First-principles data

| formula | space group | system | theory | elastic Debye temperature [K] |
|---|---|---|---|---|
| calcium lanthanum nickel silicide (CaLaNi<sub>2</sub>Si<sub>4</sub>) | Amm2 | - | PBEsol | 460.4 |
| Zn<sub>3</sub>MgSeTe<sub>3</sub> | R3m | - | PBEsol | 223.1 |
| RbNa<sub>2</sub>Bi intermetallic | Pmmn | - | WC | 132.3 |
| CsLiZnTe2 | I-4m2 | - | WC | 181.9 |
| La6Bi3PSe2 | C2/m | - | r2SCAN | 229.3 |
| MnRhNiIn intermetallic | Pmmm | - | PBEsol | 368.1 |
| MoPdPt intermetallic | Cmmm | - | PBEsol | 382.0 |
| TaCoNi intermetallic | Cmcm | - | HSE06 | 393.2 |
| CsNaInBi intermetallic | R3m | - | PBEsol | 108.9 |
| BaRu2Ga5 | Immm | - | r2SCAN | 243.9 |
| ordered Ba<sub>0.25</sub>Ca<sub>0.75</sub>Se | Cmmm | using the BaCa<sub>3</sub>S<sub>4</sub> cell parameters | r2SCAN | 322.8 |
| ZrCo3 | Pm-3m | - | PBEsol | 421.9 |